When VHfRu$_{2}$N$_{4}$ in No. 160 (lattice parameters set to Al$_{2}$HfVN$_{4}$ values) is calculated with v2-sregTM, the N(E) within ~0.2 eV of E$_{F}$ is 0.399 states/eV per atom.

We ran r²SCAN+SOC on V$_{3}$BC$_{3}$ in No. 44 and found that its N(E) within ~0.2 eV of E$_{F}$ is 0.659 states/eV per atom.

When BiSbSe$_{4}$ in No. 12 is calculated with DFT (LDA), the N(E) within ~0.2 eV of E$_{F}$ is 0.435 states/eV per atom.

We ran OFR2 on AlZnCoBa in No. 160 and found that its N(E) within ~0.2 eV of E$_{F}$ is 0.777 states/eV per atom and its average electron speed at the Fermi level is 3.185 10⁵ m/s.

We ran DFT-PBEsol on Rh4Cu2In2BC in I4/mmm (+4.5% shear strain between [110] and [001]) and found that its N(E) within ~0.2 eV of E$_{F}$ is 0.324 states/eV per atom, its energy difference ΔE with respect to the unstrained lattice is 2.445 meV atom⁻¹ and its σ$_{shear}$ is 1.421 GPa.

We ran DFT-r2SCAN on niccolite (NiAs) (ε$_{biax}$ = +1.5% in the (0001) plane) and found that its N(E) within ~0.2 eV of E$_{F}$ is 0.539 states/eV per atom, its average electron speed at the Fermi level is 5.642 10⁵ m/s, its energy difference ΔE with respect to the unstrained lattice is 5.148 meV atom⁻¹ and its ⟨σ$_{∥}$⟩ (tension positive) is 3.781 GPa.

We ran DFT-PBEsol on Pd3Au4 in Immm and found that its N(E) within ~0.2 eV of E$_{F}$ is 0.488 states/eV per atom.

When Fe$_{2}$YC$_{2}$ in No. 139 (lattice parameters set to LaFe$_{2}$C$_{2}$ values) is calculated with WC, the N(E) within ~0.2 eV of E$_{F}$ is 0.664 states/eV per atom.

When ReSnS$_{4}$ in No. 12 (at a pressure of 4 GPa) is calculated with optB86b-vdW, the N(E) within ~0.2 eV of E$_{F}$ is 0.617 states/eV per atom and the largest local spin magnetic moment μ$_{spin}$ is 0.000 μB.

We ran DFT (LDA) on Hf4Fe3Ir in P4/mmm and found that its N(E) within ~0.2 eV of E$_{F}$ is 0.700 states/eV per atom and its largest local spin magnetic moment μ$_{spin}$ is 0.402 μB.

When La3S4 in R-3m is calculated with DFT-HSE06, the N(E) within ~0.2 eV of E$_{F}$ is 0.255 states/eV per atom.

We ran DFT-HSE06 on Ga$_{3}$PtCd$_{3}$Ge$_{2}$ in No. 189 (at a pressure of 3 GPa) (remark: doubtful) and found that its N(E) within ~0.2 eV of E$_{F}$ is 0.258 states/eV per atom.

We ran SCAN+rVV10 on Bi3Se2S2 in C2/m and found that its N(E) within ~0.2 eV of E$_{F}$ is 0.378 states/eV per atom.

When L10 RhV is calculated with DFT-PBEsol, the N(E) within ~0.2 eV of E$_{F}$ is 1.072 states/eV per atom, the average electron speed at the Fermi level is 4.458 10⁵ m/s, the modulus of rigidity (Hill average) is 109.5 GPa, the Young's modulus (Voigt–Reuss–Hill average) is 287.9 GPa, the elastic stiffness constant C$_{11}$ is 464.2 GPa and the elastic stiffness constant C$_{12}$ is 122.2 GPa.

When ordered TiCo$_{2}$Ga$_{0.5}$Al$_{0.5}$ in No. 123 is calculated with DFT-r2SCAN, the N(E) within ~0.2 eV of E$_{F}$ is 0.289 states/eV per atom, the spin polarization P close to the Fermi level is 94.51 % and the largest local spin magnetic moment μ$_{spin}$ is 0.870 μB.

We ran DFT-r2SCAN on PdNi6 in C2/m and found that its N(E) within ~0.2 eV of E$_{F}$ is 1.278 states/eV per atom, its spin polarization P close to the Fermi level is -77.81 % and its largest local spin magnetic moment μ$_{spin}$ is 0.789 μB.

We ran DFT-r2SCAN on Mn$_{2}$TaAl$_{5}$Ti in No. 8 and found that its N(E) within ~0.2 eV of E$_{F}$ is 0.626 states/eV per atom.

We ran DFT-r2SCAN on MoTiN$_{2}$ in No. 25 and found that its N(E) within ~0.2 eV of E$_{F}$ is 0.058 states/eV per atom.

When Cu$_{4}$Au in No. 139 is calculated with vdW-DF3-opt2, the N(E) within ~0.2 eV of E$_{F}$ is 0.284 states/eV per atom.

When HgSn$_{2}$S$_{3}$ in No. 139 is calculated with DFT (LDA), the N(E) within ~0.2 eV of E$_{F}$ is 0.282 states/eV per atom, the modulus of rigidity (Hill average) is 22.64 GPa, the Young's modulus (Voigt–Reuss–Hill average) is 61.28 GPa, the elastic stiffness constant C$_{11}$ is 109.9 GPa, the elastic stiffness constant C$_{12}$ is 65.93 GPa and the elastic stiffness constant C$_{13}$ is 41.41 GPa.

When GaNiHf in No. 189 (uniaxial ε_[0001] = +3%, ε$_{⊥}$ = 0) is calculated with DFT-r2SCAN, the N(E) within ~0.2 eV of E$_{F}$ is 0.364 states/eV per atom.

We ran DFT (LDA) on GaIn$_{2}$Mg$_{3}$Ba$_{3}$ in No. 189 and found that its N(E) within ~0.2 eV of E$_{F}$ is 0.904 states/eV per atom.

When Nb3Ir in Pm-3n is calculated with DFT-PBEsol, the N(E) within ~0.2 eV of E$_{F}$ is 0.672 states/eV per atom, the modulus of rigidity (Hill average) is 109.1 GPa, the Young's modulus (Voigt–Reuss–Hill average) is 284.4 GPa, the elastic stiffness constant C$_{11}$ is 454.7 GPa, the elastic stiffness constant C$_{12}$ is 134.7 GPa and the elastic stiffness constant C$_{44}$ is 84.02 GPa.

We ran DFT (LDA) on Bi$_{3}$Ga$_{3}$Au$_{4}$ in No. 156 (ε$_{biax}$ = -1% in the (0001) plane) and found that its N(E) within ~0.2 eV of E$_{F}$ is 0.439 states/eV per atom.